DFT results

Compound; Space group; Case; Theory; Electron affinity [eV]
tetragonal NiAsO₄; I4₁md; (110)-oriented surface, 13.2 Å thick film; HISS; 7.3
monoclinic barium niobium oxide (Ba₂Nb₂O₇); C2/m; (110)-oriented surface, 18.6 Å thick film; PBEsol; 2.1